Calculated properties

Task: estimate the r2SCAN+D3(BJ) result for GeSSe (space group P3m1).
Answer: E_form -0.2 eV/atom

Task: estimate the GGA-PBE result for Nb2Rh5Cu2Al5 (space group P4mm).
Answer: DOS near EF (about ±0.4 eV) 0.447 states/eV per atom

Q: What does RPBE give for the Ag₂Se(100) surface (space group No. 63) (9.0 Å thin film)?
A: The IP is 5.2 eV.

Q: What does GGA-PBE give for AuLiO₄Sc₂ (space group No. 12)?
A: The average volume per atom is 14 Å^3/atom.